Computed values

When NbAl3 (I4/mmm) (D022 structure, in tension along [110], other stresses relaxed) is calculated with r2SCAN, the dilatation at 15% applied strain in tension is 10.9 %, the dilatation at 17.5% applied strain in tension is 12.5 %, the dilatation at 20% applied strain in tension is 14.0 %, the dilatation at 22.5% applied strain in tension is 15.3 % and the dilatation at 25% applied strain in tension is 15.4 %.
We ran r2SCAN on elemental rhodium (Rh) (#225) (under uniaxial strain perpendicular to (100), in-plane lattice parameters fixed) (remark: run without spin, though a magnetic state lies lower at the highest stress; past the first instability in r2SCAN) and found that its dilatation at 30% applied strain in tension is 30.0 %.
When ruthenium monoaluminide (RuAl) (#221) (shear plane (110), shear direction [001], isotropic tension held at 2 GPa, remaining stresses relaxed, with the hydrostatically expanded crystal as the stress and strain reference) is calculated with r2SCAN (remark: run without spin, though a magnetic state lies lower at the highest stress; past the first instability in r2SCAN), the volume strain ε_V under 21% applied shear strain is 2.7 %, the volume strain ε_V under 22.7% applied shear strain is 3.1 %, the volume strain ε_V under 24.5% applied shear strain is 3.5 % and the volume strain ε_V under 28% applied shear strain is 4.4 %.
When gold (Au) (#225) (under uniaxial tension along [100], all other stress components relaxed) is calculated with r2SCAN (remark: past the first instability in r2SCAN), the dilatation at 10% applied strain in tension is 1.9 %, the dilatation at 12.5% applied strain in tension is 2.8 %, the dilatation at 15% applied strain in tension is 3.8 %, the dilatation at 17.5% applied strain in tension is 5.0 %, the dilatation at 20% applied strain in tension is 6.3 % and the dilatation at 22.5% applied strain in tension is 7.7 %.
When titanium disilicide (TiSi2) (#70) (C54 phase, b < a < c, uniaxial tension along [110], all other stress components relaxed) is calculated with r2SCAN, the dilatation at 17.5% applied strain in tension is 16.6 %.
We ran r2SCAN on hafnium(IV) oxide (HfO2) (#14) (baddeleyite form with β = 100° and a < b < c, stretched by the same strain in all directions in the (001) plane, thickness unconstrained) and found that its volumetric strain under a biaxial strain of 6% is 8.2 %.
When carborundum (SiC) (#186) (4H, uniaxial tensile stress along [10-10]) is calculated with r2SCAN, the dilatation at 1% applied strain in tension is 0.7 %, the dilatation at 2.5% applied strain in tension is 1.9 %, the dilatation at 5% applied strain in tension is 3.8 %, the dilatation at 7.5% applied strain in tension is 5.8 %, the dilatation at 10% applied strain in tension is 7.9 % and the dilatation at 12.5% applied strain in tension is 10.1 %.
We ran r2SCAN on magnesium monoxide (MgO) (#225) (under uniaxial tension along [111], all other stress components relaxed) and found that its dilatation at 15% applied strain in tension is 13.3 %.
We ran r2SCAN on elemental ruthenium (Ru) (#194) (under uniaxial tension along [2-1-10], all other stress components relaxed) and found that its dilatation at 13.8% applied strain in tension is 5.8 % and its dilatation at 15% applied strain in tension is 5.9 %.
We ran r2SCAN on an ordered alloy formed by replacing 1 out of every 4 In atoms with Ga in indium monophosphide (InP) (#216) (In3GaP4 (P-43m), uncharged cell, pure shear stress on (111) along [11-2], other stresses zero) and found that its volume strain ε_V under 1.4% applied shear strain is 0.0 %, its volume strain ε_V under 3.5% applied shear strain is -0.1 %, its volume strain ε_V under 7% applied shear strain is -0.2 %, its volume strain ε_V under 10.5% applied shear strain is -0.3 %, its volume strain ε_V under 14% applied shear strain is -0.6 % and its volume strain ε_V under 17.5% applied shear strain is -0.9 %.
When an ordered alloy formed by replacing 1 out of every 8 Al atoms with Ca in aluminium nitride (AlN) (#186) (wurtzite structure, neutral Al7CaN8 cell of symmetry Cm, in shear on (10-10) along [-12-10], other stresses relaxed) is calculated with r2SCAN (remark: the cell distorts with no load, and only one orientation of that was followed), the volume strain ε_V under 1.4% applied shear strain is 0.0 %, the volume strain ε_V under 3.5% applied shear strain is 0.0 %, the volume strain ε_V under 7% applied shear strain is -0.1 %, the volume strain ε_V under 10.5% applied shear strain is -0.3 %, the volume strain ε_V under 14% applied shear strain is -0.6 % and the volume strain ε_V under 17.5% applied shear strain is -1.3 %.
When iridium (Ir) (#225) (under uniaxial tension along [100], all other stress components relaxed) is calculated with r2SCAN, the dilatation at 1% applied strain in tension is 0.4 %, the dilatation at 2.5% applied strain in tension is 1.2 %, the dilatation at 5% applied strain in tension is 2.4 %, the dilatation at 7.5% applied strain in tension is 3.8 % and the dilatation at 10% applied strain in tension is 5.0 %.
We ran r2SCAN on an ordered alloy with Pb on 1 of 16 Ge sites in Ge (Fd-3m) (neutral Ge15Pb cell of symmetry F-43m, in tension along [111], other stresses relaxed) and found that its dilatation at 15% applied strain in tension is 11.4 %, its dilatation at 16.5% applied strain in tension is 12.4 %, its dilatation at 17.5% applied strain in tension is 13.1 %, its dilatation at 18.8% applied strain in tension is 14.2 % and its dilatation at 20% applied strain in tension is 14.6 %.
When an ordered alloy formed by replacing 1 out of every 8 Ga atoms with C in gallium monoarsenide (GaAs) (#216) (F-43m Ga7CAs8 cell, zero net charge, [111] tensile loading, transverse and shear stresses relaxed) is calculated with r2SCAN (remark: run without spin, though a magnetic state lies lower at the highest stress), the dilatation at 10.6% applied strain in tension is 6.6 % and the dilatation at 11.2% applied strain in tension is 7.4 %.
We ran r2SCAN on aluminium (Al) (#225) ((110) equi-biaxial tensile straining with free Poisson relaxation perpendicular to the plane) and found that its volumetric strain under a biaxial strain of 12% is 18.0 %.
When CoSi2 (Fm-3m) (fluorite-type structure, in shear on (001) along [110], other stresses relaxed) is calculated with r2SCAN (remark: the structure may change to another form before the highest stress; past the first instability in r2SCAN), the volume strain ε_V under 31.5% applied shear strain is 3.4 %, the volume strain ε_V under 35% applied shear strain is 4.4 %, the volume strain ε_V under 38.5% applied shear strain is 5.6 %, the volume strain ε_V under 40.2% applied shear strain is 6.1 % and the volume strain ε_V under 42% applied shear strain is 10.7 %.
When GaN (P63mc) (wurtzite structure, in shear on (0001) along [1-100], other stresses relaxed) is calculated with r2SCAN, the volume strain ε_V under 35.9% applied shear strain is -3.2 % and the volume strain ε_V under 36.8% applied shear strain is -3.3 %.
When WSi2 (I4/mmm) (C11b structure, in compression along [110], other stresses relaxed) is calculated with r2SCAN, the (V − V_0)/V_0 at 0.8% strain in compression is -0.6 %, the (V − V_0)/V_0 at 2% strain in compression is -1.5 %, the (V − V_0)/V_0 at 4% strain in compression is -2.9 %, the (V − V_0)/V_0 at 6% strain in compression is -4.2 %, the (V − V_0)/V_0 at 8% strain in compression is -5.4 % and the (V − V_0)/V_0 at 10% strain in compression is -6.5 %.
We ran r2SCAN on elemental tantalum (Ta) (#229) (under uniaxial tension along [211], all other stress components relaxed) and found that its dilatation at 12.5% applied strain in tension is 3.4 %, its dilatation at 15% applied strain in tension is 4.1 % and its dilatation at 16.2% applied strain in tension is 4.3 %.
We ran r2SCAN on TaN (P-6m2) (WC-type structure, in shear on (11-22) along [-1-123], other stresses relaxed) and found that its volume strain ε_V under 21% applied shear strain is 1.4 %, its volume strain ε_V under 24.5% applied shear strain is 2.4 %, its volume strain ε_V under 28% applied shear strain is 3.8 %, its volume strain ε_V under 29.8% applied shear strain is 4.7 % and its volume strain ε_V under 31.5% applied shear strain is 5.8 %.
When an ordered alloy formed by replacing 1 out of every 16 Si atoms with In in elemental silicon (Si) (#227) (Si15In (F-43m), uncharged cell, pure shear stress on (111) along [11-2], other stresses zero) is calculated with r2SCAN, the volume strain ε_V under 21% applied shear strain is -1.6 %, the volume strain ε_V under 24.5% applied shear strain is -2.3 %, the volume strain ε_V under 28% applied shear strain is -3.0 %, the volume strain ε_V under 31.5% applied shear strain is -3.9 %, the volume strain ε_V under 35% applied shear strain is -4.8 % and the volume strain ε_V under 38.5% applied shear strain is -5.8 %.
We ran r2SCAN+rVV10 on carbon (C) (#194) (graphitic phase, sheared on the (0001) plane in the [2-1-10] direction, remaining stresses zero) and found that its volume strain ε_V under 1.4% applied shear strain is 0.0 %, its volume strain ε_V under 3.5% applied shear strain is 0.1 %, its volume strain ε_V under 7% applied shear strain is 0.2 %, its volume strain ε_V under 8.8% applied shear strain is 0.4 %, its volume strain ε_V under 10.1% applied shear strain is 0.5 % and its volume strain ε_V under 10.5% applied shear strain is 0.5 %.
We ran r2SCAN on aluminum(III) oxide (Al2O3) (#167) (corundum structure, under hydrostatic tension) (remark: past the first instability in r2SCAN) and found that its engineering volume strain ε_V at a direction-averaged linear strain of 10% is 33.1 %, its engineering volume strain ε_V at a direction-averaged linear strain of 11% is 36.8 %, its engineering volume strain ε_V at a direction-averaged linear strain of 12% is 40.5 %, its engineering volume strain ε_V at a direction-averaged linear strain of 13% is 44.3 % and its engineering volume strain ε_V at a direction-averaged linear strain of 14% is 48.2 %.
When lanthanum sesquioxide (La2O3) (#164) (A-type structure, in shear on (11-20) along [0001], other stresses relaxed) is calculated with r2SCAN (remark: the indices depend on the axes' setting, which may be turned 180° about c from the usual one), the volume strain ε_V under 1.4% applied shear strain is 0.0 %, the volume strain ε_V under 3.5% applied shear strain is 0.2 %, the volume strain ε_V under 7% applied shear strain is 0.8 %, the volume strain ε_V under 10.5% applied shear strain is 1.8 %, the volume strain ε_V under 14% applied shear strain is 3.0 % and the volume strain ε_V under 17.5% applied shear strain is 4.4 %.